DFT results

1. Ge1 Si1 (space group Pmma, No. 51), [001] axis strained uniaxially by +3.6%: PBE distance from germanium to the furthest atom in its first coordination sphere 2.484 Å, mean strain normal to the load axis -0.850 %
2. Ge7 Si1 (space group Cmm2, No. 35), +2% biaxial strain parallel to (001): r2SCAN distance from germanium to the furthest atom in its first coordination sphere 2.514 Å, ε_⊥ (normal to the (001) plane) -0.712 %
3. Ge1 Si1 Zr1 (space group C2/c, No. 15), [001] axis strained uniaxially by -2.4%: PBEsol distance from germanium to the furthest atom in its first coordination sphere 3.459 Å, mean strain normal to the load axis 0.489 %
4. Ge1 In2 O7 Si1 (space group Cm, No. 8), +1.2% biaxial strain parallel to (001): PBE distance from germanium to the furthest atom in its first coordination sphere 1.772 Å, ε_⊥ (normal to the (001) plane) -1.250 %
5. HfMn3Fe3SiGe5 (space group P2), -1.6% biaxial strain in the (100) plane: PBEsol distance from germanium to the furthest atom in its first coordination sphere 3.152 Å, ε_⊥ (normal to the (100) plane) 0.994 %
6. Sn2Ge2Se3Te (space group Pm), +1.5% biaxial strain in the (001) plane: rev-vdW-DF2 distance from germanium to the furthest atom in its first coordination sphere 2.830 Å, ε_⊥ (normal to the (001) plane) -0.686 %
7. CoNiGeSi (space group Pmc21), -3% uniaxial strain along [001]: PBEsol distance from germanium to the furthest atom in its first coordination sphere 2.702 Å, mean strain normal to the load axis 1.461 %
8. Ge3 Si13 (space group Pm, No. 6), -1.5% biaxial strain parallel to (001): PBE distance from germanium to the furthest atom in its first coordination sphere 2.429 Å, ε_⊥ (normal to the (001) plane) 0.632 %
9. Ge2ZrTiO8 (space group P2), -1.5% biaxial strain in the (001) plane: r2SCAN distance from germanium to the furthest atom in its first coordination sphere 2.038 Å, ε_⊥ (normal to the (001) plane) 2.166 %
10. Ge1 Ni2 Si1 (space group P2_1/m, No. 11), +1% biaxial strain parallel to (001): PBEsol distance from germanium to the furthest atom in its first coordination sphere 2.800 Å, ε_⊥ (normal to the (001) plane) -1.028 %
11. orthorhombic GeS (space group Pnma), -2% uniaxial strain along [001]: rev-vdW-DF2 distance from germanium to the furthest atom in its first coordination sphere 2.475 Å, mean strain normal to the load axis 0.536 %
12. Ge4 S1 Te3 (space group Pm, No. 6), +0.75% biaxial strain parallel to (001): rev-vdW-DF2 distance from germanium to the furthest atom in its first coordination sphere 3.303 Å, ε_⊥ (normal to the (001) plane) -0.048 %
13. Ge1 Si1 Ti1 (space group Fdd2, No. 43): LDA distance from germanium to the furthest atom in its first coordination sphere 2.787 Å
14. Ge1 Si3 (space group Pmn2_1, No. 31), +1.5% biaxial strain parallel to (001): PBEsol distance from germanium to the furthest atom in its first coordination sphere 2.418 Å, ε_⊥ (normal to the (001) plane) -1.190 %
15. GeSi5 (space group Imm2), +3% uniaxial strain along [001]: PBEsol distance from germanium to the furthest atom in its first coordination sphere 2.420 Å, mean strain normal to the load axis -0.799 %
16. Ge3 Si3 V1 W2 (space group Cm, No. 8), -4.5% biaxial strain parallel to (001): PBEsol distance from germanium to the furthest atom in its first coordination sphere 2.722 Å, ε_⊥ (normal to the (001) plane) 1.904 %
17. dinickel germanide (space group Pnma, No. 62), -1% biaxial strain parallel to (100): PBE distance from germanium to the furthest atom in its first coordination sphere 2.887 Å, ε_⊥ (normal to the (100) plane) 1.502 %
18. Ge1 O6 Si2 (space group C222, No. 21), +1.6% biaxial strain parallel to (001): PBEsol distance from germanium to the furthest atom in its first coordination sphere 1.735 Å, ε_⊥ (normal to the (001) plane) -2.038 %
19. ZrTi9Ge6 (space group Amm2), at 9 GPa: r2SCAN distance from germanium to the furthest atom in its first coordination sphere 3.024 Å, volumetric strain -5.610 %
20. Ge2 Si1 Sn1 (space group C2/m, No. 12), +1% biaxial strain parallel to (001): PBE distance from germanium to the furthest atom in its first coordination sphere 2.694 Å, ε_⊥ (normal to the (001) plane) -0.597 %
21. Ge2 N3 Na1 (space group Cmc2_1, No. 36), [010] axis strained uniaxially by -2.25%: PBE distance from germanium to the furthest atom in its first coordination sphere 1.894 Å, mean strain normal to the load axis 0.562 %
22. Ge1 Si3 Ti4 (space group P2/m, No. 10), +1% biaxial strain parallel to (001): PBE distance from germanium to the furthest atom in its first coordination sphere 3.048 Å, ε_⊥ (normal to the (001) plane) -0.931 %
23. Ge1 Si7 (space group Amm2, No. 38), [001] axis strained uniaxially by -0.5%: PBEsol distance from germanium to the furthest atom in its first coordination sphere 2.394 Å, mean strain normal to the load axis 0.143 %
24. Ge1 Ni2 Pd2 Si3 (space group Pm, No. 6), -1.5% biaxial strain parallel to (001): PBE distance from germanium to the furthest atom in its first coordination sphere 2.658 Å, ε_⊥ (normal to the (001) plane) 1.670 %